amorphous HfO2 surface with an OH density of 6.7 nm⁻², reaction HfCl4 → HfCl3* + Cl* at a full inhibitor layer of imidazole (bound by imidazole + OH* → C3H3N2* + H2O; 3.3 per nm²), 1.19 nm² of surface per supercell
functional: ωB97M-V//r2SCAN+rVV10
remark: not checked against measurements; from a constrained structure, not a true saddle; one patch of a glass that a learned potential made
transition-state energy relative to the separated reactants: -1.76 eV
ΔE‡ (from the adsorbed state): 0.57 eV
ETS(inhibited) − ETS(uninhibited), each at its best site: 0.79 eV